Computed values

According to HSE06 on r2SCAN geometries, substitutional Cl on the C site at the C-core vacancy-type Frank partial in silicon carbide (SiC) (P63mc, hexagonal) (polytype 4H, Burgers vector b = 1/4[0001], line sense ⟨11-20⟩, fault lying in (0001), best core structure located, defects 12.3 Å apart along the core) (remark: not checked against measurements) has a (0/-1) transition level above the bulk valence band maximum for the defect in bulk material of 2.86 eV. At the DFT-r2SCAN level, argon interstitial at the 90° Shockley partial in silicon (Si) (Fd-3m, cubic) (Burgers vector 1/6⟨112⟩, line along ⟨110⟩, glide plane (111), core structure: glide set, with the double-period reconstruction, one defect per 15.4 Å of line) (remark: not checked against measurements) shows a (+1/0) transition level above the bulk valence band maximum for the defect in bulk material of 0.21 eV and a (0/-1) transition level above the bulk valence band maximum for the defect in bulk material of 0.75 eV.